First-principles data

rocksalt barium oxide was studied in r2SCANh, where its net moment equals 0.00 μB per atom.

the calcium molybdenum oxide Ca₂MoO₄ (space group Pbca) was studied in r2SCAN+U, where its volume equals 13.2 Å³ per atom.

Sc3GeN2 (space group P63/mmc) was studied in phonons alone in r2SCAN, at 300 K, where its mean free path of electrons at 300 K in r2SCAN, with any correction for spin-orbit coupling equals 9.4 nm and its phonon-limited resistivity at 300 K in r2SCAN, with any correction for spin-orbit coupling equals 33.10 μΩ cm.

Within DD-r2SCANH with spin-orbit coupling, CuZn3InS5 (space group P1) is found to have a calculated band gap of 2.46 eV.